Simulation summary

| Compound | Space group | Theory | Result |
|---|---|---|---|
| tetragonal ZrCoCuSi2 (zirconium cobalt copper silicide) | I-4m2, tetragonal | DFT (r2SCAN) | mean net atomic charge of Zr from Bader analysis 1.61 e; mean net atomic charge of Co from Bader analysis -0.43 e; mean net atomic charge of Cu from Bader analysis -0.35 e; mean net atomic charge of Si from Bader analysis -0.41 e |
| tetragonal Sc-Mn-Sn compound ScMn2Sn2 | I4/mmm, tetragonal | DFT (r2SCAN) | mean net atomic charge of Sc from Bader analysis 1.51 e; mean net atomic charge of Mn from Bader analysis 0.39 e; mean net atomic charge of Sn from Bader analysis -1.15 e |